{"compound": "Ca3GeO5", "space_group": "I4/mcm", "method": "rigid-ion Morse (force field)", "volume [Å^3/atom]": 13.0}
{"compound": "Sc4CSeS2", "space_group": "Cmme", "method": "DFT (LDA)", "remark": "doubtful: it includes the strain energy of another functional's geometry", "total energy with respect to the I4/mmm-ordered phase [meV/atom]": 14.92}
{"compound": "BaCrSe3", "space_group": "Pm-3m", "method": "DFT (r2SCAN)", "remark": "not the ground state", "C44 [GPa]": 15.79, "maximum local spin moment [μB]": 3.005, "Voigt-Reuss-Hill Poisson ratio ν_VRH": 0.345, "polycrystalline P-wave velocity [km s⁻¹]": 3.904, "polycrystalline transverse sound velocity [km s⁻¹]": 1.900, "θD from the mean sound velocity [K]": 216.7}
{"compound": "Sr2CoO3Cl", "space_group": "P4/nmm", "system": "no spin", "method": "DFT (r2SCAN)", "calculated minimum direct band gap [eV]": 0.751}
{"compound": "IBr3", "space_group": "P-1", "system": "at p = 4 GPa", "method": "r2SCAN+D3(BJ)", "calculated band gap Eg [eV]": 1.01}
{"compound": "HgCu8", "space_group": "I4/mmm", "method": "hybrid DFT (HSE06)", "enthalpy of formation [eV per atom]": 0.03}
{"compound": "ZrNi4Sb", "space_group": "F-43m", "system": "+1.2% (001) biaxial strain", "method": "DFT (r2SCAN)", "electronic density of states near the Fermi level (within about 0.2 eV) [states/eV per atom]": 0.325, "spin polarization near EF [%]": -69.75, "maximum local spin moment [μB]": 0.321}
{"compound": "C6H3I2NO3", "space_group": "P-1", "method": "HSE06+D3(BJ)", "calculated minimum direct band gap [eV]": 2.745}
{"compound": "TiMo5Ir2", "space_group": "P-4m2", "system": "+3% [100] uniaxial strain", "method": "vdW-DF-C09", "electronic density of states near the Fermi level (within about 0.2 eV) [states/eV per atom]": 1.063}
{"compound": "Na2ScH5", "space_group": "P4/mmm", "method": "DFT (LDA)", "enthalpy of formation [eV per atom]": -0.26}
{"compound": "Ta2Nb3", "space_group": "I4/mmm", "method": "HSEsol", "bulk modulus [GPa]": 199}
{"compound": "HfTi3S8", "space_group": "C2/m", "method": "SCAN", "remark": "doubtful: it includes the strain energy of another functional's geometry", "enthalpy of formation [eV per atom]": -1.46}